With GGA-PBEsol, we obtain for a random distribution of yttrium vacancies in orthorhombic yttrium monosilicide in Cmcm, no. 63 (c = 6.2/100 per lattice site, or 12% relative to Y sites only) a volumetric mass density of 4.21 g/cm^3 and a (V − V_perfect)/V_perfect at equal number of lattice sites (uncertainty ≥ 0.5 pp) of -0.9 %.
With r2SCAN+rVV10, we obtain for wurtzite AlN doped with 16.7% Sc on the cation sites ((0001) film, equibiaxial strain -1%, one SQS realization, cell contents Al40Sc8N48) a crystallographic density of 3.377 g/cm^3, an effective polar phonon frequency perpendicular to c of 656 cm⁻¹ and an effective frequency of polar phonons polarized along c of 571 cm⁻¹.
Calculations on Hf0.5Zr0.5O2 (polar orthorhombic Pca2₁) doped with Zn on 6.25% of the cation sublattice and charge-balanced by vacancies on 3.12% of O sites (cell and ions relaxed to zero stress, single Hf15Zr15Zn2O62 SQS cell) with r2SCAN+rVV10 yield a crystallographic density of 8.014 g/cm^3 and an effective phonon frequency of the polar modes of 298 cm⁻¹.
With rev-vdW-DF2, we obtain for solid W(iPr-amd)(C5Me5)(CO)2 (molecular solid, space group P212121, 4 formula units in the primitive cell) a dens. of 1.736 g/cm^3, a shortest lattice parameter of 9.092 Å, a second-largest lattice constant of 13.948 Å and a length of the longest crystallographic axis of 15.579 Å.
With r2SCAN+rVV10, we obtain for tetragonal-phase ZrO2 with space group P42/nmc (in-plane lattice fixed to the polar phase's (101) plane at -3% biaxial strain, most stable orientation of this phase) a crystallographic density of 6.244 g/cm^3 and an effective phonon frequency of the polar modes of 259 cm⁻¹.
Calculations on antisite disorder in Ti3Al in P63/mmc (long-range order parameter 0.75, where 1 is ordered and 0 random) with GGA-PBEsol yield a volumetric mass density of 4.36 g/cm^3 and a (V − V_perfect)/V_perfect at equal number of lattice sites (uncertainty ≥ 0.5 pp) of 0.5 %.
Calculations on Ca and Ge co-doped wurtzite AlN (16.7% and 16.7% of cation sites, respectively) (cell and ions relaxed to zero stress, single Al32Ca8Ge8N48 SQS cell) with r2SCAN+rVV10 yield a crystallographic density of 3.670 g/cm^3, an effective polar phonon frequency perpendicular to c of 575 cm⁻¹ and an effective frequency of polar phonons polarized along c of 531 cm⁻¹.
With r2SCAN+rVV10, we obtain for Mg and Zr co-doped wurtzite Al0.75Sc0.25N (8.33% and 8.33% of cation sites, respectively) (cell and ions relaxed to zero stress, single Al28Sc12Zr4Mg4N48 SQS cell) a crystallographic density of 3.566 g/cm^3, an effective polar phonon frequency perpendicular to c of 599 cm⁻¹ and an effective frequency of polar phonons polarized along c of 465 cm⁻¹.
Calculations on ZrO2 (polar orthorhombic Pca2₁) doped with Co on 3.12% of the cation sublattice and charge-balanced by vacancies on 1.56% of O sites (cell and ions relaxed to zero stress, single Zr31CoO63 SQS cell) with r2SCAN+rVV10 yield a crystallographic density of 5.965 g/cm^3 and an effective phonon frequency of the polar modes of 303 cm⁻¹.
Calculations on Hf0.5Zr0.5O2 in space group Pca2₁ (No. 29) ((101) film, equibiaxial strain 0%, one SQS realization, cell contents Hf16Zr16O64) with r2SCAN+rVV10 yield a crystallographic density of 8.274 g/cm^3 and an effective phonon frequency of the polar modes of 310 cm⁻¹.
Calculations on Hf0.5Zr0.5O2 (polar orthorhombic, No. 29) doped with Nb on 6.25% of cation sites and N on 3.12% of anion sites (cell and ions relaxed to zero stress, single Hf15Zr15Nb2O62N2 SQS cell) with r2SCAN+rVV10 yield a crystallographic density of 8.155 g/cm^3 and an effective phonon frequency of the polar modes of 308 cm⁻¹.
Calculations on polar orthorhombic Hf0.5Zr0.5O2 (space group 29) with a cation-site Ce fraction of 3.12% (cell and ions relaxed to zero stress, single Zr16Hf15CeO64 SQS cell) with r2SCAN+rVV10 yield a crystallographic density of 8.150 g/cm^3 and an effective phonon frequency of the polar modes of 305 cm⁻¹.